{"compound": "tetragonal CaLa2Bi9", "space_group": "P4/mmm", "method": "BEEF-vdW", "average DOS within approximately ±0.4 eV of the Fermi level [states/eV per atom]": 0.578}
{"compound": "monoclinic Ba2Pd6BSb", "space_group": "C2/m", "system": "neutral palladium-site vacancy, 30-atom simulation cell", "method": "DFT-PBEsol", "average DOS within approximately ±0.4 eV of the Fermi level [states/eV per atom]": 0.491}
{"compound": "tetragonal Rh3NiZn4", "space_group": "P4/mmm", "method": "r2SCAN+SOC", "average DOS within approximately ±0.4 eV of the Fermi level [states/eV per atom]": 0.557}
{"compound": "FePt3", "space_group": "P4/mmm", "system": "Hf substituting for Fe, 1 in 8", "method": "MVS", "average DOS within approximately ±0.4 eV of the Fermi level [states/eV per atom]": 0.649, "near-E_F spin polarization [%]": -10.40, "cell spin magnetic moment [Bohr magnetons]": 9.04, "maximum site-projected spin moment [Bohr magnetons]": 3.603}
{"compound": "orthorhombic Sr2AgGeSi2", "space_group": "Fmmm", "system": "gallium atom occupying a silicon lattice site, 1 in every 8 substituted", "method": "DFT (LDA)", "average DOS within approximately ±0.4 eV of the Fermi level [states/eV per atom]": 0.298}
{"compound": "Sc3GeN2", "space_group": "P63/mmc", "system": "O substituting for N, 1 in 12", "method": "DFT-HSE06", "average DOS within approximately ±0.4 eV of the Fermi level [states/eV per atom]": 0.181}
{"compound": "rhombohedral Al4Zr2C5", "space_group": "R-3m", "method": "DFT-r2SCAN", "average DOS within approximately ±0.4 eV of the Fermi level [states/eV per atom]": 0.152}
{"compound": "tetragonal TiRhPtAu", "space_group": "I-4m2", "system": "lithium atom occupying a gold lattice site, 1 in every 8 substituted", "method": "DFT-PBEsol", "average DOS within approximately ±0.4 eV of the Fermi level [states/eV per atom]": 0.612}
{"compound": "cubic IrSn2", "space_group": "Fm-3m", "system": "platinum atom occupying a tin lattice site, 1 in every 16 substituted", "method": "optB88-vdW", "average DOS within approximately ±0.4 eV of the Fermi level [states/eV per atom]": 0.455}
{"compound": "NbMoSn2S8", "space_group": "Pmm2", "system": "neutral Mo-on-Sn antisite (site 1 of 2), 24-atom cell", "method": "rVV10", "average DOS within approximately ±0.4 eV of the Fermi level [states/eV per atom]": 0.534}
{"compound": "Ti9VSi6", "space_group": "P312", "system": "neutral Ti interstitial, 32-atom cell", "method": "DFT-HSE06", "average DOS within approximately ±0.4 eV of the Fermi level [states/eV per atom]": 0.432}
{"compound": "NiAu3", "space_group": "P4/mmm", "method": "DFT-r2SCAN", "remark": "doubtful: the average over energy may be far from the value at the Fermi level itself, and can even change the other way", "average DOS within approximately ±0.4 eV of the Fermi level [states/eV per atom]": 0.869}